DFT results

| Formula | Symmetry | Theory | Remark | Energy of formation [eV per atom] |
|---|---|---|---|---|
| Cd2In2O5 | R3m, No. 160 | PBEsol | - | -1.32 |
| YTlGeBr6 | P312, No. 149 | PBEsol | - | -1.36 |
| Li8S3O | Pm-3m | PBEsol | - | -1.41 |
| Mg2GeSiO6 | P2_1/c, No. 14 | HSE06 | - | -2.41 |
| BeHg3TeS3 | Amm2, No. 38 | r²SCAN | doubtful | -0.33 |
| B2PSb | R3m, No. 160 | TM | doubtful: it includes the strain energy of another functional's geometry | 0.14 |
| Sr4Ir2NiPtGa8 | Cm, No. 8 | LDA | doubtful: it includes the strain energy of another functional's geometry | -0.59 |
| Zr4Ti4Cu3Ag | Cm, No. 8 | PBEsol | - | -0.10 |
| Co2GaSn3 | Fmm2, No. 42 | AM05 | doubtful: it includes the strain energy of another functional's geometry | -0.17 |
| AgInSn | P2/m | optPBE-vdW | doubtful: it includes the strain energy of another functional's geometry | 0.05 |
| MgNi6Ge6 | P6/mmm, No. 191 | HSE06 | doubtful: it includes the strain energy of another functional's geometry | -0.28 |
| ZrSnPtSe6 | Cm, No. 8 | rev-vdW-DF2 | - | -0.67 |